[r2SCAN] Ag3 Al8 Au4 Pt1 in P1: average distance from Pt to its 11 nearest neighbors = 2.835 angstrom
[r2SCAN] Al4 Co1 Pt2 in P2/m: average distance from Pt to its 11 nearest neighbors = 2.688 angstrom, average distance from Co to its 11 nearest neighbors = 2.602 angstrom